Calculated properties

- β-gallia, S–vacancy defect pair (S_{O}–V_{Ga}), charge -3, on the Ga site with 4 O at 1.84 to 1.87 Å, the Ga site with 4 O at 1.84 to 1.87 Å, the Ga site with 4 O at 1.84 to 1.87 Å and the O site with 3 Ga at 1.84 to 1.94 Å: DFT (r2SCAN) (remark: such values missed their lab check) initial-state O 1s binding-energy shift from the perfect crystal (one atom 1.6 Å from the defect's centre, the lower in value of 2 sorts there) -1.45 eV, initial-state O 1s binding-energy shift from the perfect crystal (mean over 2 atoms 1.6 Å from the defect's centre, the higher in value of 2 sorts there) -0.78 eV, initial-state O 1s binding-energy shift from the perfect crystal (one atom 2.5 Å from the defect's centre) -1.48 eV, initial-state O 1s binding-energy shift from the perfect crystal (mean over 2 atoms 2.6 Å from the defect's centre) -1.25 eV, initial-state O 1s binding-energy shift from the perfect crystal (one atom 2.8 Å from the defect's centre) -1.50 eV, initial-state O 1s binding-energy shift from the perfect crystal (one atom 3.4 Å from the defect's centre) -1.53 eV
- bare NiSi (010) substrate (Pnma axes, b < a, c), surface Ni atom (bonded to 6 Si, and to Ti of the adsorbate; 1.3 Å below the adsorbate-free surface's top heavy atom; one of 2 alike) beside reacted TiI4 (split into I2Ti (on Ni and Si), I (on Si) and I (on Ni)), coverage 0.89 per nm²: RPBE ΔSCF on r²SCAN+rVV10 geometries (remark: its lab check passed, but had no case like this; the thin slab distorts; the surface is metastable, as it has a lower form; other products may be lower) core-level Ni 2p3/2 binding-energy shift (relative to the substrate's own line) -0.51 eV